Calculated properties

Within r2SCAN+rVV10, the reaction O-H* + SiPh(OMe)3 → O-SiPh(OMe)2* + MeOH (first ligand exchange) on alpha-cristobalite SiO₂ (101) surface, single silanol coverage 4.9 /nm² (cell cross-section 1.63 nm² parallel to the surface) is found to have a length of the new Si-O bond in the product of 1.63 Å and a length of the new H-O bond in the product of 0.96 Å.